First-principles data

cubic Co₃ZnN [Pm3̄m] by r2SCAN meta-GGA (remark: doubtful: the cell and its end members may not have kept one structure) => enthalpy of mixing ΔH_mix from the Pm3̄m end members Co₄N and Zn₄N -211.7 meV per atom